DFT results

According to HSE06 on r2SCAN geometries, a Zn atom (bonded to 5 O; 3.93 Å from the defect) at interstitial H (charge +1; as a hydroxyl; nearest metals Zn at 2.2 Å, In at 2.6 Å, Ga at 2.7 Å, In at 2.8 Å and Ga at 2.9 Å) in am-InGaZnO4 (remark: such values missed their lab check; a learned potential made the glass) has a C_Q(⁶⁷Zn) of 18.7 MHz.